tungsten diselenide, 2D sheet, ε<sub>biax</sub> = +2% in plane; DFT (PBE); electron affinity: 3.87 eV
PtAl2 (space group I4/mmm), -1% biaxial strain in the (001) plane; EAM (force field) (remark: without LO-TO splitting); highest zone-center phonon: 284 cm-1
barium iron niobate (space group P4/mmm), +3.6% strain along [001], no Poisson relaxation; DFT (PBEsol) (remark: not the ground state); density of states within about 0.2 eV of the Fermi level: 0.243 states/eV per atom; spin polarisation near the Fermi level: -49.02 %; largest spin moment on one atom: 3.201 μB; energy relative to the unstrained cell: 8.119 meV/atom; uniaxial stress, positive in tension: 5.120 GPa
B<sub>3</sub>As<sub>2</sub>Sb (space group Cc); DFT (PBE); volume: 15.4 Å³/atom
Cu<sub>4</sub>LiPAs<sub>2</sub> (space group P4/mmm), under 4 GPa pressure; DFT (PBEsol); volume: 17.9 Å³/atom
MgZnO2 (space group R-3m), -2% uniaxial strain along [1-100]; PET-OMAD-S (machine-learned potential); lowest optical phonon at the zone centre (negative if imaginary): 161.8 cm⁻¹
Sn<sub>3</sub>Ge (space group C2/c), -2.4% biaxial strain parallel to (001); MACE-MPA-0 (machine-learned potential); volume: 25.6 Å³/atom
AsTaO<sub>4</sub> (space group Pmn2<sub>1</sub>), constrained to the SbTaO<sub>4</sub> lattice; PBE0@PBE; computed smallest direct gap: 4.353 eV
SnSi4C5 (space group P3m1), +1.5% biaxial strain in the (0001) plane; GW (G0W0@PBE); computed band gap: 1.70 eV
ZnCd<sub>4</sub>Mg<sub>2</sub>S<sub>7</sub> (space group R-3m), +1% biaxial strain parallel to (0001); DFT (PBE); lattice constant a: 3.828 Å; lattice constant c: 64.81 Å; density: 4.773 g/cm³; mean distance to the nearest neighbour: 2.677 Å; shortest distance from Cd to its first shell of neighbours: 2.730 Å; longest distance from Cd to its first shell of neighbours: 2.750 Å
C15 Mo<sub>2</sub>Zr, +0.8% biaxial strain parallel to (001); DFT (PBEsol) (remark: without LO-TO splitting); highest zone-center phonon: 330 cm-1
GeC<sub>5</sub>Si<sub>2</sub> (space group Cm), +2% [100] uniaxial strain; r2SCAN meta-GGA; volume: 9.6 Å³/atom
WTiN (space group Cm), -1.5% biaxial strain parallel to (001); PET-OMAD-S (machine-learned potential); energy relative to the unstrained cell: 5.880 meV/atom; mean in-plane stress, positive in tension: -5.455 GPa
WHfO<sub>5</sub> (space group Pmn2<sub>1</sub>); PET-OMat-S (machine-learned potential) (remark: without LO-TO splitting); highest zone-center phonon: 921 cm-1
Cd<sub>2</sub>SrAs<sub>2</sub> (space group P-3m1); revPBE; computed band gap: 0.36 eV
Cd1 Ce1 O6 Ru2 (space group R32, rhombohedral), at 2 GPa; DFT (PBEsol); computed band gap: 0.00 eV